Calculated properties

Calculations on the reaction Si-C + H2 → Si-H + H-C of one molecule with one Si-C bond in hydrogenated amorphous silicon carbonitride (a-SiCN:H, 21 at.% H, Si46N32C26H28 cell) (at one 2.03 Å bond picked for a low transition state, with the attacked Si bonded to 2 N and 2 C, and the leaving C to 4 Si at angles of 112°, 121° and 131° to the bond, with the molecule beside it, before it reacts) with r²SCAN+rVV10 (remark: the glass is a bond-switching model) yield a Bader charge on the attacked Si atom of 2.72 e, a q_Bader(leaving C) of -2.41 e, a QTAIM charge of the molecule's attacking H atom of 0.04 e and a q_Bader(transferred H) of -0.06 e.
Calculations on the reaction Si-O + NH3 → Si-NH2 + H-O of one molecule with one Si-O bond in ZrSiO4 (amorphous) (at one 1.68 Å bond picked for a low product, with the attacked Si bonded to 4 O, and the leaving O to 1 Si and 2 Zr at angles of 101° and 129° to the bond, in the product) with r²SCAN+rVV10 (remark: a learned potential made the glass; other bonds change too) yield a Bader charge on the attacked Si atom of 3.20 e, a q_Bader(leaving O) of -1.30 e, a Bader charge on the N atom of the molecule of -1.64 e and a q_Bader(transferred H) of 0.64 e.
With r²SCAN+rVV10, we obtain for the reaction Si-C + CH3OH → Si-OCH3 + H-C of one molecule with one Si-C bond in organosilicate glass (SiCOH) with CH2 as a quarter of its bridges (modelled as Si32C16O48H32) (at one 1.88 Å bond picked as typical, with the attacked Si bonded to 2 O and 2 C, and the leaving C to 2 H and 2 Si at angles of 107°, 108° and 118° to the bond, with the molecule beside it, before it reacts) (remark: the glass is a bond-switching model) a Bader charge on the attacked Si atom of 3.03 e, a q_Bader(leaving C) of -1.46 e, a Bader charge on the O atom of the molecule of -1.18 e and a q_Bader(transferred H) of 0.61 e.
With r²SCAN+rVV10, we obtain for the reaction Si-C + H2S → Si-SH + H-C of one molecule with one Si-C bond in amorphous SiOCN with 11 at.% H (Si40O40N18C10H14 model) (at one 2.03 Å bond picked for a low transition state, with the attacked Si bonded to 1 O, 1 N and 2 C, and the leaving C to 4 Si at angles of 99°, 115° and 116° to the bond, at the transition state) (remark: the glass is a bond-switching model; the highest of 2 saddles) a Bader charge on the attacked Si atom of 2.86 e, a q_Bader(leaving C) of -2.34 e, a Bader charge on the S atom of the molecule of -0.52 e and a q_Bader(transferred H) of 0.21 e.
Calculations on the reaction Si-O + CH3OH → Si-OCH3 + H-O of one molecule with one Si-O bond in organosilicate glass (SiCOH) with one methyl group to three Si (modelled as Si30C10O55H30) (at one 1.63 Å bond picked for a low transition state, with the attacked Si bonded to 4 O, and the leaving O to 2 Si at an angle of 126° to the bond, in the product) with r²SCAN+rVV10 (remark: the glass is a bond-switching model) yield a Bader charge on the attacked Si atom of 3.25 e, a q_Bader(leaving O) of -1.51 e, a Bader charge on the O atom of the molecule of -1.39 e and a q_Bader(transferred H) of 0.68 e.
With r²SCAN+rVV10, we obtain for the reaction Si-O + HBr → Si-Br + H-O of one molecule with one Si-O bond in amorphous HfSiO4 (at one 1.61 Å bond picked for a low transition state, with the attacked Si bonded to 4 O, and the leaving O to 1 Si and 1 Hf at an angle of 109° to the bond, in the product) (remark: a learned potential made the glass; other bonds change too; the attacked bond doesn't fully break) a Bader charge on the attacked Si atom of 3.16 e, a q_Bader(leaving O) of -1.44 e, a Bader charge on the Br atom of the molecule of -0.65 e and a q_Bader(transferred H) of 0.67 e.
With r²SCAN+rVV10, we obtain for the reaction Si-N + HBr → Si-Br + H-N of one molecule with one Si-N bond in silicon-rich hydrogenated amorphous silicon nitride (SiN:H) with 13% H (modelled as Si52N56H16) (at one 1.73 Å bond picked as typical, with the attacked Si bonded to 1 H and 3 N, and the leaving N to 1 H and 2 Si at angles of 107° and 149° to the bond, in the product) (remark: the glass is a bond-switching model; the molecule falls apart with no barrier; the attacked bond doesn't fully break) a Bader charge on the attacked Si atom of 2.92 e, a q_Bader(leaving N) of -1.75 e, a Bader charge on the Br atom of the molecule of -0.68 e and a q_Bader(transferred H) of 0.46 e.
With r²SCAN+rVV10, we obtain for the reaction Si-O + HBr → Si-Br + H-O of one molecule with one Si-O bond in Si4O5N2 (amorphous) (transition state of attack on Si bonded to 3 O and 1 N at one representative 1.66 Å bond, displacing O bonded to 2 Si at 93° to that bond) (remark: a learned potential made the glass; the attacked bond doesn't fully break) a Bader charge on the attacked Si atom of 3.18 e, a q_Bader(leaving O) of -1.51 e, a Bader charge on the Br atom of the molecule of -0.56 e and a q_Bader(transferred H) of 0.48 e.
Calculations on the reaction Si-Si + HBr → Si-Br + H-Si of one molecule with one Si-Si bond in x = 1.75 composition of a-SiOₓ modeled by Si40O70 (activated complex, typical 2.35 Å Si–Si bond, attacked Si bonded to 3 O and 1 Si, the Si that leaves bonded to 3 O and 1 Si at 106°, 109° and 117° to the bond) with r²SCAN+rVV10 (remark: the glass is a bond-switching model; other bonds change too) yield a Bader charge on the attacked Si atom of 3.09 e, a q_Bader(leaving Si) of 3.06 e, a Bader charge on the Br atom of the molecule of -0.54 e and a q_Bader(transferred H) of -0.77 e.
Calculations on the reaction Si-O + H2S → Si-SH + H-O of one molecule with one Si-O bond in H-free amorphous silicon oxycarbide with 9 at.% C (Si42C10O64 model) (TS structure for a 1.63 Å scissile bond chosen as representative, where the attacked silicon has 4 O ligands and the leaving oxygen binds 2 Si at 134° to the bond) with r²SCAN+rVV10 (remark: the glass is a bond-switching model) yield a Bader charge on the attacked Si atom of 3.13 e, a q_Bader(leaving O) of -1.52 e, a Bader charge on the S atom of the molecule of -0.49 e and a q_Bader(transferred H) of 0.51 e.
Calculations on the reaction Si-O + HCl → Si-Cl + H-O of one molecule with one Si-O bond in borosilicate glass with four B to 15 Si (modelled as Si30B8O72) (at one 1.62 Å bond picked as typical, with the attacked Si bonded to 4 O, and the leaving O to 2 Si at an angle of 151° to the bond, in the product) with r²SCAN+rVV10 (remark: the glass is a bond-switching model) yield a Bader charge on the attacked Si atom of 3.18 e, a q_Bader(leaving O) of -1.48 e, a Bader charge on the Cl atom of the molecule of -0.75 e and a q_Bader(transferred H) of 0.67 e.
With r²SCAN+rVV10, we obtain for the reaction Si-O + HBr → Si-Br + H-O of one molecule with one Si-O bond in fluorosilicate glass (SiOF) with 7 atomic percent fluorine (model composition Si36F8O68) (TS structure for a 1.62 Å scissile bond chosen as representative, where the attacked silicon has 4 O ligands and the leaving oxygen binds 2 Si at 142° to the bond) (remark: the glass is a bond-switching model; the highest of 2 saddles) a Bader charge on the attacked Si atom of 3.24 e, a q_Bader(leaving O) of -1.55 e, a Bader charge on the Br atom of the molecule of -0.57 e and a q_Bader(transferred H) of 0.56 e.
With r²SCAN+rVV10, we obtain for the reaction Si-N + HBr → Si-Br + H-N of one molecule with one Si-N bond in Hf2Si2O5N2 (amorphous) (at one 1.78 Å bond picked for a low product and as typical, with the attacked Si bonded to 3 O and 1 N, and the leaving N to 3 Si at angles of 116° and 120° to the bond, before the molecule comes) (remark: a learned potential made the glass) a Bader charge on the attacked Si atom of 3.21 e and a q_Bader(leaving N) of -2.30 e.
With r²SCAN+rVV10, we obtain for the reaction Si-CH3 + CH3OH → Si-OCH3 + CH4 of one molecule with one Si-CH3 bond in organosilicate glass (SiCOH) with one methyl group to each Si (modelled as Si22C22O33H66) (at one 1.85 Å bond picked for a low transition state, with the attacked Si bonded to 2 O and 2 C, and the leaving C to 3 H and 1 Si at angles of 111°, 111° and 112° to the bond, in the product) (remark: the glass is a bond-switching model) a Bader charge on the attacked Si atom of 3.14 e and a Bader charge on the O atom of the molecule of -1.39 e.
With r²SCAN+rVV10, we obtain for the reaction Si-Si + HCl → Si-Cl + H-Si of one molecule with one Si-Si bond in x = 1.5 composition of a-SiOₓ modeled by Si44O66 (at one 2.42 Å bond picked for a low product, with the attacked Si bonded to 2 O and 2 Si, and the leaving Si to 2 O and 2 Si at angles of 102°, 111° and 117° to the bond, at the transition state) (remark: the glass is a bond-switching model; other bonds change too; the highest of 3 saddles) a Bader charge on the attacked Si atom of 2.10 e, a q_Bader(leaving Si) of 1.71 e, a Bader charge on the Cl atom of the molecule of -0.75 e and a q_Bader(transferred H) of -0.73 e.
With r²SCAN+rVV10, we obtain for the reaction Si-C + CH3OH → Si-OCH3 + H-C of one molecule with one Si-C bond in hydrogenated a-SiC containing 42 atom % H (Si40C44H60 supercell) (at one 1.91 Å bond picked for a low transition state, with the attacked Si bonded to 1 H and 3 C, and the leaving C to 1 H and 3 Si at angles of 101°, 103° and 131° to the bond, with the molecule beside it, before it reacts) (remark: the glass is a bond-switching model) a Bader charge on the attacked Si atom of 2.72 e, a q_Bader(leaving C) of -2.04 e, a Bader charge on the O atom of the molecule of -1.20 e and a q_Bader(transferred H) of 0.60 e.
Calculations on the reaction Si-O + H2 → Si-H + H-O of one molecule with one Si-O bond in a-SiO2 with a low mass density (empty glass, r(Si–O) = 1.64 Å, one bond chosen for a low product energy, attacked SiO_4, leaving OSi_2, angle to the bond 134°) with r²SCAN+rVV10 (remark: the glass is a bond-switching model) yield a Bader charge on the attacked Si atom of 3.27 e and a q_Bader(leaving O) of -1.63 e.
Calculations on the reaction Si-OH + H2S → Si-SH + H2O of one molecule with one Si-OH bond in amorphous SiO2 containing one OH for every six silicon atoms (simulated as Si36O75H6) (at one 1.61 Å bond picked for a low transition state, with the attacked Si bonded to 4 O, and the leaving O to 1 H and 1 Si at an angle of 119° to the bond, before the molecule comes) with r²SCAN+rVV10 (remark: the glass is a bond-switching model) yield a Bader charge on the attacked Si atom of 3.26 e and a q_Bader(leaving O) of -1.46 e.
With r²SCAN+rVV10, we obtain for the reaction Si-O + CH3OH → Si-OCH3 + H-O of one molecule with one Si-O bond in Zn2SiO4 (amorphous) (at one 1.58 Å bond picked for a low transition state, with the attacked Si bonded to 4 O, and the leaving O to 1 Si and 1 Zn at an angle of 136° to the bond, before the molecule comes) (remark: a learned potential made the glass) a Bader charge on the attacked Si atom of 3.22 e and a q_Bader(leaving O) of -1.50 e.